According to r²SCAN+rVV10, Ba₂CaBi₂ (Pnma) has a net magnetization of 0.0 Bohr magnetons per atom. At the r²SCAN+rVV10 level, Ag₄Sn (I4/m) shows a net magnetization of 0.0 Bohr magnetons per atom. According to DFT (r2SCAN), LiGa₂F₆ (P4₂/mnm) has a net magnetization of 0.0 Bohr magnetons per atom. At the DFT (r2SCAN) level, Sn₂₇O₅₂ (P2/m) shows a net magnetization of 0.0 Bohr magnetons per atom. According to DFT (r2SCAN), LiLaZn₁₂ (Fm3̄c) has a net magnetization of 0.0 Bohr magnetons per atom. According to DFT (r2SCAN), Ni₃Be₂Si₂ (R3m) has a net magnetization of 0.0 Bohr magnetons per atom. At the r²SCAN+rVV10 level, Ra₃Sn₂O₅S₂ (I4/mmm) shows a net magnetization of 0.0 Bohr magnetons per atom. According to r²SCAN+rVV10, CdAs₂ (cadmium diarsenide) (I4₁22) has a net magnetization of 0.0 Bohr magnetons per atom. According to DFT (r2SCAN), CuAuGa₂Te₄ (Pc) has a net magnetization of 0.0 Bohr magnetons per atom. At the hybrid DFT (HSE06) level, KYMg₄S₆ (R3̄m) shows a net magnetization of 0.0 Bohr magnetons per atom. At the DFT (r2SCAN) level, LaZn₃Si (I4mm) shows a net magnetization of 0.0 Bohr magnetons per atom. According to DFT (r2SCAN), ScTi₃S₄ (P6̄m2) (remark: the magnetic order is undecided) has a net magnetization of 0.1 Bohr magnetons per atom. At the r²SCAN+U level, CuRuO₂ (P2₁/m) shows a net magnetization of 0.0 Bohr magnetons per atom. At the hybrid DFT (HSE06) level, ZnInAlO4 (Cmcm) shows a net magnetization of 0.0 Bohr magnetons per atom. According to DFT (r2SCAN), IrCuAl₃ (P3m1) has a net magnetization of 0.0 Bohr magnetons per atom. According to DFT (r2SCAN), CaGa₄As₄ (P3̄m1) has a net magnetization of 0.0 Bohr magnetons per atom. At the DFT (r2SCAN) level, AgMg₂InS₄ (Cmmm) shows a net magnetization of 0.0 Bohr magnetons per atom. According to DFT (r2SCAN), HgMo₆S₈ (R3̄) has a net magnetization of 0.0 Bohr magnetons per atom. At the r²SCAN+rVV10 level, GaSeCl (P3m1) shows a net magnetization of 0.0 Bohr magnetons per atom. According to r²SCAN+U+rVV10, Mg₃NiO₄ (I4/mmm) has a net magnetization of 0.0 Bohr magnetons per atom. According to DFT (r2SCAN), SrGaO₃ (Pm3̄m) has a net magnetization of 0.2 Bohr magnetons per atom. According to DFT (r2SCAN), LaLuO₃ (lanthanum lutetium oxide) (Pnma) has a net magnetization of 0.0 Bohr magnetons per atom. According to DFT (r2SCAN), beta-NaFeO2-type zinc germanium dinitride has a net magnetization of 0.0 Bohr magnetons per atom. According to r²SCANh, α-lithium metagallate has a net magnetization of 0.0 Bohr magnetons per atom. At the HSE06+D3 level, HgCl₂ (corrosive sublimate) (P6₃/mmc) shows a net magnetization of 0.0 Bohr magnetons per atom. At the DFT (r2SCAN) level, Fe₃Al₄Ti₉N₁₆ (P3m1) shows a net magnetization of 0.0 Bohr magnetons per atom. According to DFT (r2SCAN), W₄Cu₂Ga₇Al₂Ge (P4̄2m) has a net magnetization of 0.0 Bohr magnetons per atom. At the DFT (r2SCAN) level, CsAg₂TaTe₄ (Pna2₁) shows a net magnetization of 0.0 Bohr magnetons per atom. According to DFT (r2SCAN), CaTiTa3V2Co2Ru4Sb7 (P1) has a net magnetization of 0.0 Bohr magnetons per atom. At the r²SCAN+rVV10 level, BaGa₂Si₂As₂ (R3̄m) shows a net magnetization of 0.0 Bohr magnetons per atom. According to r²SCAN0, Cs₂Ge₄O₉ (cesium tetragermanate) (P2₁2₁2₁) has a net magnetization of 0.0 Bohr magnetons per atom. According to r²SCANh, NdTiNbO₆ (P2₁/c) (remark: 4f moments left out) has a net magnetization of 0.0 Bohr magnetons per atom.